First-principles data

At the HSE06 level, RhPtCuAl (space group Pmmm) shows a theoretical band gap of 0.00 eV.